{"compound": "C12H12N2O6", "space_group": "#2", "method": "r²SCAN+rVV10", "energy separation ΔE to the next valence band [eV]": 0.01}